Calculated properties

We ran GGA-PBEsol on antifluorite Mg$_2$Sn(111) (space group Fm$\bar{3}$m) (film 11.8 angstroms in thickness) (remark: doubtful: it includes the strain energy of another functional's geometry) and found that its surface energy is 0.5 J/m².
We ran r²SCAN on TiNbCu$_2$(001) (space group P2/m) (film 8.8 angstroms in thickness) (remark: doubtful: it includes the strain energy of another functional's geometry) and found that its surface energy is 2.1 J/m².
When MgSnAs$_2$(11$\bar{2}$0) (space group R3m) (film 8.7 angstroms in thickness) is calculated with vdW-DF-cx (remark: doubtful: it includes the strain energy of another functional's geometry), the surface energy is 0.6 J/m².
When TiNbGe$_4$(010) (space group Amm2) (film 3.7 angstroms in thickness) is calculated with GGA-PBE, the surface energy is 1.4 J/m².
We ran GGA-PBE on the (100) surface of D023 ZrAl3 (space group I4/mmm) (10.0 Å film) (remark: doubtful: it includes the strain energy of another functional's geometry) and found that its surface energy is 1.7 J/m².
When the (100) surface of BiYO2Te (space group I4mm) (5.8 Å film) is calculated with GGA-PBEsol (remark: doubtful: it includes the strain energy of another functional's geometry), the surface energy is 1.2 J/m².
When hcp Ag(0001) (space group P6$_3$/mmc) (film 7.1 angstroms in thickness) is calculated with PET-MAD-S 1.6 (machine-learned potential), the surface energy is 0.9 J/m². Experimentally, Ag (Fm-3m) has a mean surface energy of 1.12 J/m² (polycrystal).
We ran GGA-PBE on rhombohedral Bi(0001) (film 3.9 angstroms in thickness) (remark: doubtful: it includes the strain energy of another functional's geometry) and found that its surface energy is 0.1 J/m². Measurements on Bi (phase not stated) find a mean surface energy of 0.521 J/m² (512 K, in vacuum or argon).
When Sc$_2$In$_2$AlN$_5$(100) (space group C2/m) (film 4.6 angstroms in thickness) is calculated with GGA-PBE (remark: doubtful: it includes the strain energy of another functional's geometry), the surface energy is 2.3 J/m².
When Rb$_4$PdPtC$_4$(010) (space group C2/m) (film 10.7 angstroms in thickness) is calculated with r²SCAN (remark: doubtful: it includes the strain energy of another functional's geometry), the surface energy is 0.4 J/m².
When GaAl$_2$P$_3$(010) (space group Imm2) (film 17.5 angstroms in thickness) is calculated with GGA-PBE, the surface energy is 0.9 J/m².
When Ir$_3$Rh(100) (space group I4/mmm) (film 3.8 angstroms in thickness) is calculated with GGA-PBEsol, the surface energy is 3.2 J/m².
When IrPd$_2$NiSi$_2$(11$\bar{2}$0) (space group P3m1) (film 4.0 angstroms in thickness) is calculated with PET-OMat-S (machine-learned potential), the surface energy is 1.5 J/m².
We ran PET-OMat-S (machine-learned potential) on CuAu-type MgIn(110) (film 14.0 angstroms in thickness) and found that its surface energy is 0.5 J/m².
We ran PET-OMat-S (machine-learned potential) on PtNiCuZn(110) (space group Pmm2) (film 6.5 angstroms in thickness) and found that its surface energy is 1.4 J/m².
When Si$_2$CGe(100) (space group Pmn2$_1$) (film 3.4 angstroms in thickness) is calculated with GGA-PBE, the surface energy is 0.8 J/m².
We ran PET-OMAD-S (machine-learned potential) on HfSe$_2$(001) (space group P2$_1$/c) (film 9.9 angstroms in thickness) and found that its surface energy is 0.7 J/m².
We ran GGA-PBE on the (11-20) surface of NbSiC2 (space group R3m) (8.0 Å film) and found that its surface energy is 1.7 J/m².
When fergusonite YNbO$_4$(010) (film 5.5 angstroms in thickness) is calculated with MACE-MPA-0 (machine-learned potential), the surface energy is 1.0 J/m².
When the (0001) surface of hexagonal WSi2 (space group P6222) (13.3 Å film) is calculated with PW91 (remark: doubtful: it includes the strain energy of another functional's geometry), the surface energy is 1.8 J/m².
When the (010) surface of MgBe3O4 (space group Cm) (4.3 Å film) is calculated with SevenNet-l3i5 (machine-learned potential), the surface energy is 0.9 J/m².
When NbMoN$_2$(11$\bar{2}$0) (space group P$\bar{6}$m2) (film 7.2 angstroms in thickness) is calculated with r²SCAN, the surface energy is 2.4 J/m².
When the (110) surface of CsI (space group Fm-3m) (5.4 Å film) is calculated with PBE+D3(BJ) (remark: doubtful: it includes the strain energy of another functional's geometry), the surface energy is 0.2 J/m².
We ran GGA-PBEsol on CaHgF$_2$I$_2$(11$\bar{2}$0) (space group R$\bar{3}$m) (film 7.8 angstroms in thickness) and found that its surface energy is 0.0 J/m².